Task: estimate the LAK on r2SCAN geometries result for an O atom (bonded to 1 In, 2 Ga and 1 Zn; 3.34 Å from the defect) at interstitial H (charge -1; as H on metal; nearest metals Ga at 1.7 Å, Ga at 1.7 Å, Ga at 2.8 Å, Ga at 3.1 Å and Zn at 3.3 Å) in amorphous In-Ga-Zn-O (In:Ga:Zn = 2:1:1) (remark: such values missed their lab check; a learned potential made the glass; usually not the lowest form at this charge).
Answer: oxygen-17 quadrupolar coupling C_Q 2.68 MHz